crystal  space group  system  theory  remark  result
hexagonal Ti2AlC  No. 194  B bound to the Ti vacancy, B coordinated by 3 C, vacancy formation energy included, B from B2H6 releasing H2, removed Ti referenced to elemental Ti  PBEsol on rescaled r²SCAN geometries  not checked against measurements  E_sol (no ZPE) 3.89 eV; solution energy with zero-point vibrational energy (ZPVE) evaluated at the r2SCAN level 3.57 eV
amorphous mixed oxide of indium, gallium and zinc in the atomic proportions 3:1:1  -  O atom (neighbours Ga at 1.83 Å (which has 4 O), Zn at 2.02 Å (4 O), In at 2.22 Å (5 O), In at 2.41 Å (6 O); 3.08 Å from the defect) at an O vacancy (charge +2; the missing O was bonded to 2 In, 1 Ga and 1 Zn; nearest metals Zn at 2.1 Å, In at 2.5 Å, In at 2.5 Å, Ga at 2.7 Å and In at 3.5 Å)  HSE06 ΔSCF on r²SCAN geometries  not checked against measurements; a learned potential made the glass; includes a lasting rearrangement of the glass; without the cell's charged background, about 0.2 eV higher per unit of positive charge  O 1s core-level binding energy shift relative to the O average in the defect-free film 0.37 eV
cubic aluminium (Al)  No. 225  substitutional As solute on the Al site at a coherent (111) twin boundary  r²SCAN (VASP)  this method missed its lab check  change in fault energy per 1% of sites, estimated for a dilute random solid solution -4.1 mJ/m²
anatase (TiO2)_8 containing 1 substitutional Zr at Ti positions  -  (101) film at -2% biaxial strain, space group Cm, the ideal anatase cell's axes  LDA  not checked against measurements  lattice constant a 3.805 Å; unit cell parameter b 3.693 Å; lattice parameter c 9.582 Å; cell volume divided by the number of formula units 33.62 Å^3; greatest deviation of any interaxial angle from 90° 2.8 °